{"compound": "monoclinic Na3Ta12O31", "space_group": "Pm, no. 6", "method": "r2SCAN, for the best-conducting or the mean polarisation", "photon energy at which the interband ε2 reaches 1 for the best-conducting or the mean polarization [eV]": 3.67, "energy of the first plasmon for the polarisation of highest conductivity or averaged over polarisations [eV]": 0.89}
{"compound": "In3Te4", "space_group": "R-3m", "method": "r2SCAN, for the best-conducting or the mean polarisation", "photon energy at which the interband ε2 reaches 1 for the best-conducting or the mean polarization [eV]": 0.52}
{"compound": "monoclinic Bi5Fe2O12", "space_group": "C2/m, no. 12", "method": "r2SCAN, for the best-conducting or the mean polarisation", "photon energy at which the interband ε2 reaches 1 for the best-conducting or the mean polarization [eV]": 0.56}
{"compound": "Y3InN", "space_group": "Pm-3m", "method": "r2SCAN, for the best-conducting or the mean polarisation", "photon energy at which the interband ε2 reaches 1 for the best-conducting or the mean polarization [eV]": 1.07, "energy of the first plasmon for the polarisation of highest conductivity or averaged over polarisations [eV]": 0.71}
{"compound": "tetragonal Ba4SnSb", "space_group": "I4_1/amd, no. 141", "method": "r2SCAN, for the best-conducting or the mean polarisation", "photon energy at which the interband ε2 reaches 1 for the best-conducting or the mean polarization [eV]": 0.94, "energy of the first plasmon for the polarisation of highest conductivity or averaged over polarisations [eV]": 0.59}
{"compound": "tetragonal CaMgBi", "space_group": "I4/mmm, no. 139", "method": "r2SCAN+rVV10, for the best-conducting or the mean polarisation", "photon energy at which the interband ε2 reaches 1 for the best-conducting or the mean polarization [eV]": 0.77}
{"compound": "rhombohedral TaNb2VTe8", "space_group": "R3m, no. 160", "method": "r2SCAN, for the best-conducting or the mean polarisation", "photon energy at which the interband ε2 reaches 1 for the best-conducting or the mean polarization [eV]": 0.50}
{"compound": "monoclinic LaTa2O6", "space_group": "C2/m, no. 12", "method": "r2SCAN, for the best-conducting or the mean polarisation", "photon energy at which the interband ε2 reaches 1 for the best-conducting or the mean polarization [eV]": 4.92, "energy of the first plasmon for the polarisation of highest conductivity or averaged over polarisations [eV]": 2.00}
{"compound": "rhombohedral Sb3SiSe6", "space_group": "R3, no. 146", "method": "r2SCAN, for the best-conducting or the mean polarisation", "photon energy at which the interband ε2 reaches 1 for the best-conducting or the mean polarization [eV]": 0.69}
{"compound": "cubic CdGa5O8", "space_group": "F-43m, no. 216", "method": "r2SCAN, for the best-conducting or the mean polarisation", "photon energy at which the interband ε2 reaches 1 for the best-conducting or the mean polarization [eV]": 1.04, "energy of the first plasmon for the polarisation of highest conductivity or averaged over polarisations [eV]": 1.04}
{"compound": "tetragonal PbTe2", "space_group": "I4/mcm, no. 140", "method": "r2SCAN+rVV10, for the best-conducting or the mean polarisation", "photon energy at which the interband ε2 reaches 1 for the best-conducting or the mean polarization [eV]": 0.31}
{"compound": "tetragonal TlCa4O5", "space_group": "I4/m, no. 87", "method": "r2SCAN+rVV10, for the best-conducting or the mean polarisation", "photon energy at which the interband ε2 reaches 1 for the best-conducting or the mean polarization [eV]": 2.30, "energy of the first plasmon for the polarisation of highest conductivity or averaged over polarisations [eV]": 1.63}
{"compound": "tetragonal Ta2Sn", "space_group": "I4/mmm, no. 139", "method": "r2SCAN, for the best-conducting or the mean polarisation", "photon energy at which the interband ε2 reaches 1 for the best-conducting or the mean polarization [eV]": 0.31}
{"compound": "Y3GaN", "space_group": "Pm-3m", "method": "r2SCAN, for the best-conducting or the mean polarisation", "photon energy at which the interband ε2 reaches 1 for the best-conducting or the mean polarization [eV]": 1.06, "energy of the first plasmon for the polarisation of highest conductivity or averaged over polarisations [eV]": 0.72}
{"compound": "K2Cu3US5", "space_group": "Cmcm", "method": "r2SCAN+rVV10, for the best-conducting or the mean polarisation", "photon energy at which the interband ε2 reaches 1 for the best-conducting or the mean polarization [eV]": 1.31, "energy of the first plasmon for the polarisation of highest conductivity or averaged over polarisations [eV]": 0.74}
{"compound": "In11S16", "space_group": "P-4m2", "method": "r2SCAN, for the best-conducting or the mean polarisation", "photon energy at which the interband ε2 reaches 1 for the best-conducting or the mean polarization [eV]": 0.34, "energy of the first plasmon for the polarisation of highest conductivity or averaged over polarisations [eV]": 0.90}
{"compound": "CaTaN2", "space_group": "R-3m", "method": "r2SCAN, for the best-conducting or the mean polarisation", "photon energy at which the interband ε2 reaches 1 for the best-conducting or the mean polarization [eV]": 0.61, "energy of the first plasmon for the polarisation of highest conductivity or averaged over polarisations [eV]": 1.94}
{"compound": "Sc2Pt3Si2", "space_group": "Pbam", "method": "r2SCAN, for the best-conducting or the mean polarisation", "photon energy at which the interband ε2 reaches 1 for the best-conducting or the mean polarization [eV]": 0.71}
{"compound": "rhombohedral Hf4C3N", "space_group": "R-3m, no. 166", "method": "r2SCAN, for the best-conducting or the mean polarisation", "photon energy at which the interband ε2 reaches 1 for the best-conducting or the mean polarization [eV]": 0.30}
{"compound": "rhombohedral Sc3C2", "space_group": "R-3m, no. 166", "method": "r2SCAN+rVV10, for the best-conducting or the mean polarisation", "photon energy at which the interband ε2 reaches 1 for the best-conducting or the mean polarization [eV]": 0.53}
{"compound": "antiperovskite Er3InN", "method": "r2SCAN, for the best-conducting or the mean polarisation", "photon energy at which the interband ε2 reaches 1 for the best-conducting or the mean polarization [eV]": 1.16, "energy of the first plasmon for the polarisation of highest conductivity or averaged over polarisations [eV]": 0.76}
{"compound": "cubic NaBaB12", "space_group": "Fm-3m, no. 225", "method": "r2SCAN, for the best-conducting or the mean polarisation", "photon energy at which the interband ε2 reaches 1 for the best-conducting or the mean polarization [eV]": 0.31, "energy of the first plasmon for the polarisation of highest conductivity or averaged over polarisations [eV]": 1.59}
{"compound": "rock-salt ThN", "space_group": "Fm-3m", "method": "r2SCAN, for the best-conducting or the mean polarisation", "photon energy at which the interband ε2 reaches 1 for the best-conducting or the mean polarization [eV]": 1.28, "energy of the first plasmon for the polarisation of highest conductivity or averaged over polarisations [eV]": 2.72}
{"compound": "Tm3InN", "space_group": "Pm-3m", "method": "r2SCAN+rVV10, for the best-conducting or the mean polarisation", "photon energy at which the interband ε2 reaches 1 for the best-conducting or the mean polarization [eV]": 1.19, "energy of the first plasmon for the polarisation of highest conductivity or averaged over polarisations [eV]": 0.78}
{"compound": "TiRuO4", "space_group": "Cmmm", "method": "r2SCAN, for the best-conducting or the mean polarisation", "photon energy at which the interband ε2 reaches 1 for the best-conducting or the mean polarization [eV]": 0.41}
{"compound": "NbMoTe4", "space_group": "P-6m2", "method": "r2SCAN, for the best-conducting or the mean polarisation", "photon energy at which the interband ε2 reaches 1 for the best-conducting or the mean polarization [eV]": 0.61, "energy of the first plasmon for the polarisation of highest conductivity or averaged over polarisations [eV]": 0.49}
{"compound": "1T-PtSe2", "space_group": "P-3m1", "system": "wavelength: 633, thickness: 10", "method": "r2SCAN, for the best-conducting or the mean polarisation", "photon energy at which the interband ε2 reaches 1 for the best-conducting or the mean polarization [eV]": 0.45}